Calculated properties

S substituting for O in rutile SnO2 (spin-polarized, total moment 1 μB at charge state +5 and 0 μB at charge state +4) was studied in HISS (remark: one charge is never the lowest (negative U); the same atoms are lower as another defect; it has rearranged away from the named sites; an unsure charge correction; such values missed their lab check), where its lattice relaxation energy in charge state +5, starting from the relaxed structure of charge state +4 equals 1.49 eV, its dimensionless Huang–Rhys coupling constant S for the defect relaxing in charge state +5 from its charge +4 geometry equals 74, its effective vibrational quantum ħΩ at charge +5 along the generalized coordinate Q between charge states +5 and +4 equals 17 meV, its lattice relaxation energy in charge state +4, starting from the relaxed structure of charge state +5 equals 1.86 eV, its dimensionless Huang–Rhys coupling constant S for the defect relaxing in charge state +4 from its charge +5 geometry equals 81 and its effective vibrational quantum ħΩ at charge +4 along the generalized coordinate Q between charge states +5 and +4 equals 20 meV.
Within r2SCAN meta-GGA, O in an interstitial position in 2H-AlN (net magnetization 1 μB (q = -1), 0 μB (q = -2), metastable geometry for q = -2) (remark: one charge is never the lowest (negative U); such values missed their lab check) is found to have a lattice relaxation energy in charge state -1, starting from the relaxed structure of charge state -2 of 1.42 eV and a lattice relaxation energy in charge state -2, starting from the relaxed structure of charge state -1 of 1.72 eV.
Li in an interstitial position paired with a substitutional Au impurity in diamond cubic Si (spin-polarized, total moment 1 μB at charge state -1 and 0 μB at charge state -2) was studied in HSE06 hybrid DFT (remark: such values missed their lab check), where its lattice relaxation energy in charge state -1, starting from the relaxed structure of charge state -2 equals 0.10 eV, its dimensionless Huang–Rhys coupling constant S for the defect relaxing in charge state -1 from its charge -2 geometry equals 5.7, its effective vibrational quantum ħΩ at charge -1 along the generalized coordinate Q between charge states -1 and -2 equals 18 meV, its lattice relaxation energy in charge state -2, starting from the relaxed structure of charge state -1 equals 0.10 eV, its dimensionless Huang–Rhys coupling constant S for the defect relaxing in charge state -2 from its charge -1 geometry equals 5.8 and its effective vibrational quantum ħΩ at charge -2 along the generalized coordinate Q between charge states -1 and -2 equals 18 meV.
N substituting for O in α-quartz GeO2 (space group P3_121, #152) (spin-polarized, total moment 2 μB at charge state +1 and 1 μB at charge state 0) was studied in r2SCAN meta-GGA (remark: the same atoms are lower as another defect; from an extrapolated curve; such values missed their lab check), where its lattice relaxation energy in charge state +1, starting from the relaxed structure of charge state 0 equals 1.03 eV and its dimensionless Huang–Rhys coupling constant S for the defect relaxing in charge state +1 from its charge 0 geometry equals 36.
Within r2SCAN meta-GGA, vanadium substituting for Al in alpha-Al2O3 (space group R-3c, #167) (spin-polarized, total moment 0 μB at charge state +2 and 1 μB at charge state +1) (remark: such values missed their lab check) is found to have a lattice relaxation energy in charge state +2, starting from the relaxed structure of charge state +1 of 1.07 eV, a dimensionless Huang–Rhys coupling constant S for the defect relaxing in charge state +2 from its charge +1 geometry of 13, an effective vibrational quantum ħΩ at charge +2 along the generalized coordinate Q between charge states +2 and +1 of 70 meV, a lattice relaxation energy in charge state +1, starting from the relaxed structure of charge state +2 of 1.16 eV, a dimensionless Huang–Rhys coupling constant S for the defect relaxing in charge state +1 from its charge +2 geometry of 14 and an effective vibrational quantum ħΩ at charge +1 along the generalized coordinate Q between charge states +2 and +1 of 71 meV.
An O monovacancy paired with Ca substituting for Hf in monoclinic HfO2 (3-fold Hf-coordinated O site, mean distance 2.08 Å, total magnetic moment 0 μB for q = +2 and 1 μB for q = +1, metastable configuration for q = +1) was studied in DD-r2SCAN (remark: one charge is never the lowest (negative U); such values missed their lab check), where its lattice relaxation energy in charge state +2, starting from the relaxed structure of charge state +1 equals 1.23 eV, its dimensionless Huang–Rhys coupling constant S for the defect relaxing in charge state +2 from its charge +1 geometry equals 40, its effective vibrational quantum ħΩ at charge +2 along the generalized coordinate Q between charge states +2 and +1 equals 26 meV, its lattice relaxation energy in charge state +1, starting from the relaxed structure of charge state +2 equals 1.18 eV, its dimensionless Huang–Rhys coupling constant S for the defect relaxing in charge state +1 from its charge +2 geometry equals 38 and its effective vibrational quantum ħΩ at charge +1 along the generalized coordinate Q between charge states +2 and +1 equals 26 meV.
Fe substituting for La in hexagonal La2O3 (spin-polarized, total moment 7 μB at charge state +2 and 6 μB at charge state +1) was studied in HSE06 hybrid DFT (remark: such values missed their lab check), where its lattice relaxation energy in charge state +1, starting from the relaxed structure of charge state +2 equals 1.25 eV.
Within DD-r2SCAN, Co on In's site in bixbyite In2O3 (space group Ia-3) (on the In site with 6 O neighbours at a mean 2.18 Å, net spin 3 μB at charge +1 and 4 μB at charge 0, in a metastable form at charge +1) (remark: such values missed their lab check) is found to have a lattice relaxation energy in charge state +1, starting from the relaxed structure of charge state 0 of 0.67 eV, a dimensionless Huang–Rhys coupling constant S for the defect relaxing in charge state +1 from its charge 0 geometry of 18, an effective vibrational quantum ħΩ at charge +1 along the generalized coordinate Q between charge states +1 and 0 of 31 meV, a lattice relaxation energy in charge state 0, starting from the relaxed structure of charge state +1 of 1.03 eV, a dimensionless Huang–Rhys coupling constant S for the defect relaxing in charge state 0 from its charge +1 geometry of 30 and an effective vibrational quantum ħΩ at charge 0 along the generalized coordinate Q between charge states +1 and 0 of 31 meV.
Within DD-r2SCAN, a N monovacancy paired with Mn substituting for Ga in wurtzite GaN (spin-polarized, total moment 3 μB at charge state +2 and 4 μB at charge state +1) (remark: such values missed their lab check) is found to have a lattice relaxation energy in charge state +2, starting from the relaxed structure of charge state +1 of 0.63 eV, a dimensionless Huang–Rhys coupling constant S for the defect relaxing in charge state +2 from its charge +1 geometry of 16, an effective vibrational quantum ħΩ at charge +2 along the generalized coordinate Q between charge states +2 and +1 of 35 meV, a lattice relaxation energy in charge state +1, starting from the relaxed structure of charge state +2 of 0.75 eV, a dimensionless Huang–Rhys coupling constant S for the defect relaxing in charge state +1 from its charge +2 geometry of 18 and an effective vibrational quantum ħΩ at charge +1 along the generalized coordinate Q between charge states +2 and +1 of 36 meV.
As on Si's site next to C on O's site in alpha-quartz SiO2 (space group P3221) (net spin 2 μB at charge +3 and 1 μB at charge +2, in a metastable form at charge +2) was studied in DD-r2SCAN (remark: it has rearranged away from the named sites; one charge is never the lowest (negative U); the same atoms are lower as another defect; the spin is unsure; the pair isn't bound at some charges; an unsure charge correction; such values missed their lab check), where its lattice relaxation energy in charge state +3, starting from the relaxed structure of charge state +2 equals 1.49 eV, its dimensionless Huang–Rhys coupling constant S for the defect relaxing in charge state +3 from its charge +2 geometry equals 61, its effective vibrational quantum ħΩ at charge +3 along the generalized coordinate Q between charge states +3 and +2 equals 20 meV, its lattice relaxation energy in charge state +2, starting from the relaxed structure of charge state +3 equals 1.88 eV, its dimensionless Huang–Rhys coupling constant S for the defect relaxing in charge state +2 from its charge +3 geometry equals 56 and its effective vibrational quantum ħΩ at charge +2 along the generalized coordinate Q between charge states +3 and +2 equals 29 meV.
Within DD-r2SCAN, H in an interstitial position paired with Ta substituting for Hf in ZrHfO4 (space group Pc, #7) (net magnetization 0 μB (q = 0), 1 μB (q = -1), metastable geometry for q = -1) (remark: such values missed their lab check) is found to have a lattice relaxation energy in charge state 0, starting from the relaxed structure of charge state -1 of 0.93 eV, a dimensionless Huang–Rhys coupling constant S for the defect relaxing in charge state 0 from its charge -1 geometry of 16, an effective vibrational quantum ħΩ at charge 0 along the generalized coordinate Q between charge states 0 and -1 of 49 meV, a lattice relaxation energy in charge state -1, starting from the relaxed structure of charge state 0 of 0.89 eV, a dimensionless Huang–Rhys coupling constant S for the defect relaxing in charge state -1 from its charge 0 geometry of 16 and an effective vibrational quantum ħΩ at charge -1 along the generalized coordinate Q between charge states 0 and -1 of 48 meV.
Within HISS, Li substituting for Zn paired with Al substituting for Ga in ZnGaInO4 (space group P2/m, #10) (ordered cations, spin moment of 2 μB in the +1 charge state and 1 μB in the 0 charge state) (remark: the pair isn't bound at some charges; such values missed their lab check) is found to have a lattice relaxation energy in charge state +1, starting from the relaxed structure of charge state 0 of 1.12 eV, a dimensionless Huang–Rhys coupling constant S for the defect relaxing in charge state +1 from its charge 0 geometry of 32, an effective vibrational quantum ħΩ at charge +1 along the generalized coordinate Q between charge states +1 and 0 of 31 meV, a lattice relaxation energy in charge state 0, starting from the relaxed structure of charge state +1 of 1.42 eV, a dimensionless Huang–Rhys coupling constant S for the defect relaxing in charge state 0 from its charge +1 geometry of 37 and an effective vibrational quantum ħΩ at charge 0 along the generalized coordinate Q between charge states +1 and 0 of 34 meV.
Within HSE06 hybrid DFT, Co substituting for Al in rhombohedral perovskite AlLaO3 (net magnetization 0 μB (q = 0), 1 μB (q = -1), metastable geometry for q = -1) (remark: a lower electronic state was found; such values missed their lab check) is found to have a lattice relaxation energy in charge state 0, starting from the relaxed structure of charge state -1 of 1.29 eV, a dimensionless Huang–Rhys coupling constant S for the defect relaxing in charge state 0 from its charge -1 geometry of 24, an effective vibrational quantum ħΩ at charge 0 along the generalized coordinate Q between charge states 0 and -1 of 48 meV, a lattice relaxation energy in charge state -1, starting from the relaxed structure of charge state 0 of 1.35 eV, a dimensionless Huang–Rhys coupling constant S for the defect relaxing in charge state -1 from its charge 0 geometry of 26 and an effective vibrational quantum ħΩ at charge -1 along the generalized coordinate Q between charge states 0 and -1 of 48 meV.
Within HSE06 hybrid DFT, C on Si's site next to Cl on C's site in 4H-SiC (space group P63mc) (on the hexagonal site of C and the quasi-cubic site of Si, net spin 1 μB at charge +2 and 0 μB at charge +1, in a metastable form at charge +2) (remark: such values missed their lab check) is found to have a lattice relaxation energy in charge state +2, starting from the relaxed structure of charge state +1 of 0.67 eV, a dimensionless Huang–Rhys coupling constant S for the defect relaxing in charge state +2 from its charge +1 geometry of 10, an effective vibrational quantum ħΩ at charge +2 along the generalized coordinate Q between charge states +2 and +1 of 61 meV, a lattice relaxation energy in charge state +1, starting from the relaxed structure of charge state +2 of 0.41 eV, a dimensionless Huang–Rhys coupling constant S for the defect relaxing in charge state +1 from its charge +2 geometry of 6.8 and an effective vibrational quantum ħΩ at charge +1 along the generalized coordinate Q between charge states +2 and +1 of 54 meV.